DFT results

Crystal, System, Functional, Remark, Result
OH-terminated amorphous SiO2 (4.1 OH nm⁻²), "C atom (in a molecule with no bond to the surface; bonded to H, N and C; one of 2 alike) of intact adsorbed pyrrole, 0.69 nm⁻² coverage", r²SCAN on r²SCAN+rVV10 geometries, "one small patch, and a learned potential made the glass; the surface is metastable, as it has a lower form", "initial-state Bader charge of C (no core hole) 0.27 e; C Bader charge (core-hole state, incl. hole charge) -0.76 e; adsorbate's uptake of Bader electrons in response to core ionisation (overstates the charge transfer) 0.07"
clean Mo(110), "C atom (bonded to H, 2 C and Ru; one of 4 alike) of intact adsorbed Ru(EtCp)2, 0.89 nm⁻² coverage", r²SCAN on r²SCAN+rVV10 geometries, "partly dissociated, with a bond stretched by over 18%", "initial-state Bader charge of C (no core hole) -0.12 e; C Bader charge (core-hole state, incl. hole charge) -1.25 e; adsorbate's uptake of Bader electrons in response to core ionisation (overstates the charge transfer) 0.88; initial-state C 1s CLS range over like atoms (max − min) 0.15 eV"
0.25 ML O(hcp)/Ru(0001)-(2×2), "C atom (bonded to H and 2 C) of intact adsorbed hexafluoroacetylacetone (enol), 0.99 nm⁻² coverage", r²SCAN on r²SCAN+rVV10 geometries, -, "initial-state Bader charge of C (no core hole) -0.01 e; C Bader charge (core-hole state, incl. hole charge) -1.23 e; adsorbate's uptake of Bader electrons in response to core ionisation (overstates the charge transfer) 0.65"